Calculated properties

hydroxyl-terminated α-Al2O3(0001) (15.3 μ-OH/nm²), band of the Al-O stretch of OH bonded to two Al and Hf (mixed with the skeletal bend at Al bonded to six O; the higher in wavenumber of 2 such; one mode per cell) at the reacting site after the step O-H* + O-HfCl3* → (O)2HfCl2* + HCl (earlier: HfCl4 binds at O-H and loses Cl as HCl), cell covering 1.4 square nanometres by r²SCAN+rVV10 (remark: not checked against measurements; the product may have lower forms; less sure, as it couples to atoms that were held) => infrared intensity (per cell, field normal to the surface) 16 km/mol
a-InGaZnO4, O atom (bonded to 1 In, 1 Ga and 1 Zn; 3.09 Å from the defect) at an O vacancy (charge 0; the missing O was bonded to 2 In and 2 Ga; nearest metals In at 1.6 Å, Ga at 2.0 Å, Ga at 2.4 Å, In at 2.6 Å and Zn at 2.9 Å) by DFT-r2SCAN (remark: such values missed their lab check; a learned potential made the glass) => quadrupole coupling C_Q of ¹⁷O 4.11 MHz, field-gradient asymmetry η 0.65
Al(CH3)3 on the Al/Ir-terminated (110) surface of IrAl by rev-vdW-DF2 (remark: a bond is so stretched that an adsorbate may be little more than its pieces; some starts fell apart, so it may be short-lived) => zero-point energy change on adsorption 0.05 eV, net Bader charge on the adsorbate 0.43 e, work function change on adsorption (one adsorbate per 1.02 nm²) -0.19 eV, highest harmonic wavenumber of the adsorbate 3008 cm-1
monoclinic (P21/c) HfO2 with Ba on 3.12% of the cation sites and compensating vacancies on 1.56% of the O sites, clamped to the polar phase's (001) plane at +2% biaxial strain, in its own lowest orientation, one quasi-random Hf31BaO63 cell by DFT-PBEsol (remark: not checked against measurements) => shortest edge of the pseudocubic cell 5.121 Å, middle edge of the pseudocubic cell 5.129 Å, longest edge of the pseudocubic cell 5.354 Å
a 4-atom In cluster on monolayer WSe2, lowest form found, unreacted with the surface by rev-vdW-DF2 (remark: the same calculation in r2SCAN+rVV10 missed its lab check) => binding energy per atom against isolated adatoms (positive if bound) 0.68 eV, energy to detach one atom as an isolated adatom 1.40 eV, binding energy per atom against free atoms (positive if bound) 1.62 eV, energy to split into adsorbed clusters of 2 and 2 atoms 1.74 eV
rock-salt titanium nitride, diffusion of the Sn_Ti-V_Ti complex, path: the lowest for long-range travel by DFT-PBEsol (remark: a rival form or path lies close; not checked against measurements) => lowest principal value of the saddle's elastic dipole less the ground state's orientation average (positive if it expands the crystal) 4.6 eV, middle principal value of the saddle's elastic dipole less the ground state's orientation average (positive if it expands the crystal) 5.2 eV, highest principal value of the saddle's elastic dipole less the ground state's orientation average (positive if it expands the crystal) 27.2 eV
clean Si(001)-2×1, strained by +3.0% in its plane, reaction Ga (second layer) + Si (top layer) → Ga (top layer) + Si (second layer) (direct exchange between the top two layers; the two bonded atoms swap places directly, with no adatom or vacancy to help), 2.51 nm² cell by r²SCAN+rVV10 (remark: not checked against measurements; a bare dimer is flat rather than buckled in some state; a structure isn't fully relaxed; its electronic state is in doubt; on this stretched face a flat dimer may be lower; other bonds change too) => activation barrier 1.71 eV, reverse barrier 2.25 eV
a C dangling bond (backed by three Si) near the interface of SiO2 on the polar faces of 4H-SiC, 0.8 Å into the 4H-SiC from interface 2, the C face, (000-1), of 4H-SiC against SiO2, total charge 0, reaction: C-H → bare C + H in a nearby bond by r²SCAN + harmonic transition-state theory (remark: one path at one site in one model; only H's modes are counted; no tunnelling; the same calculation in HSE06 missed its lab check) => kinetic isotope effect on the forward rate, hydrogen over deuterium (at 125 °C) 3.5, kinetic isotope effect on the forward rate, hydrogen over deuterium (at 400 °C) 2.2
reaction TaNF* → TaN* + F* on N-terminated ε-TaN(10-11) by harmonic transition-state theory on r²SCAN+rVV10//rev-vdW-DF2 (remark: the same calculation in rev-vdW-DF2 missed its lab check on barriers) => log10 of the forward rate constant in s⁻¹ (200 °C) 1.8, log10 of the forward rate constant in s⁻¹ (300 °C) 3.7, log10 of the forward rate constant in s⁻¹ (400 °C) 5.0, log10 of the backward rate constant in s⁻¹ (300 °C, per site at unit coverages) 6.7
gas-phase ion-pair formation e⁻ + HfCp2(OMe)2 → HfCp(OMe)2⁺ + Cp⁻ + e⁻ by B2GP-PLYP-D3(BJ)//ωB97X-D3(BJ) (remark: not checked against measurements) => thermochemical threshold energy at 0 K 7.55 eV
solid Ni(C12H28NP2Se)2 (C12H28NP2Se has SMILES CC(C)P(N=P([Se-])(C(C)C)C(C)C)C(C)C), molecular crystal, SG P21/c, 2 f.u./primitive cell by PBE0-D4//rev-vdW-DF2 (remark: the same calculation in rev-vdW-DF2 missed its lab check on differences between like compounds; melting and decomposition are ignored; this method overstates metal-organics' vapor pressures, on average over tenfold) => log10 of the vapor pressure in Pa (25 °C) -8.6, log10 of the vapor pressure in Pa (275 °C) 4.2, log10 of the vapor pressure in Pa (325 °C) 5.5, log10 of the vapor pressure in Pa (375 °C) 6.5, sublimation temperature at a vapor pressure of 1 Torr 482 K
β-ZrF4(100), reaction Zr* + 4 F* + 3 Zn(C2H5)2(g) → Zr vacancy + ZrF(C2H5)3(g) + 3 ZnF(C2H5)(g) at a top Zr atom (originally bonded to 6 F), 1.54 nm² cell by HSE06-D3(BJ)//r²SCAN+rVV10 (remark: r2SCAN+rVV10 missed its lab check on which materials etch) => overall reaction energy per atom removed 6.73 eV
Al7BN8 in Cm, #8, substitutional C impurity at the N site, ordered alloy structure, 2a position with a local environment of 1 B and 3 Al, site–neighbour distances averaging 1.83 Å by DFT-HSE06 (remark: a charge may not be stable; the host's gap may be too narrow; not checked against measurements) => transition level above valence band (+1/0) 1.42 eV, transition level below conduction band (+1/0) 3.63 eV, transition level above valence band (0/-1) 1.61 eV, transition level below conduction band (0/-1) 3.44 eV
gaseous OsF4⁺, quartet, cation of: osmium tetrafluoride by ωB97X-D3(BJ) (remark: a ground state's spin is unsure) => Hirshfeld charge on the Os atom 1.19 e, Hirshfeld charge on each F atom -0.05 e, Hirshfeld spin population on the Os atom 2.36, Hirshfeld spin population on each F atom 0.16
wurtzite InN in P63mc, interstitial As by DFT-r2SCAN => distance from the As atom to its nearest neighbour, N (charge +3) 1.89 Å
antipolar orthorhombic (Pbca) Hf0.5Zr0.5O2 doped with 12.5 cat.% La, charge-compensated by oxygen vacancies on 3.12% of the O sites, 0 GPa, Hf14Zr14La4O62 quasirandom supercell, single configuration by r²SCAN+rVV10 (remark: not checked against measurements) => shortest edge of the pseudocubic cell 5.076 Å, middle edge of the pseudocubic cell 5.160 Å, longest edge of the pseudocubic cell 5.293 Å